{"compound": "Cr4AgZnO8", "space_group": "F-43m", "method": "r2SCAN+rVV10", "enthalpy of formation [eV atom⁻¹]": -2.05}